First-principles data

Q: What does r2SCAN+rVV10 give for R3̄c Ga₂O₃ (0001) with a P4₂/nmc HfO₂ (001) overlayer?
A: The interfacial work of separation is 1.30 J m⁻², the minimum atom–atom distance between film and substrate is 1.89 Å and the interface dipole is 0.122 eV.

Q: What does r2SCAN+rVV10 give for F4̄3m BN (110) with a Fm3̄m CoSi₂ (111) overlayer (remark: this method failed a lab check: work of separation)?
A: The interfacial work of separation is 1.14 J m⁻².